Computed values

Task: estimate the HSE06-D3(BJ)//r2SCAN+rVV10 result for the reaction O-AlMe(OiPr)* + O3 → O-Al(OiPr)(OOOMe)* (oxidant's insertion; following O-H* + AlMe2(OiPr) → O-AlMe(OiPr)* + CH4; the grafted Al is bonded to one O and one OH of the surface) on hydroxylated α-cristobalite SiO2(101) with 4.9 single silanols per nm² (1.63 nm² cell) (remark: not checked against measurements; a barrierless path may exist; a lower path may exist; one determinant describes ozone poorly).
Answer: activation barrier (from the adsorbed state) 0.14 eV, transition-state energy (relative to the separated reactants) 0.01 eV, reverse barrier 3.38 eV and overall barrier (largest rise from any state to a later one) 0.14 eV